Calculated properties

HSE06 run on tetragonal Ca4AgAu3Pb8 intermetallic in I-42m (remark: doubtful: it includes the strain energy of another functional's geometry) finished: energy of mixing from CaAgPb2 and CaAuPb2 in the P4/nmm structure = -1.601 meV/atom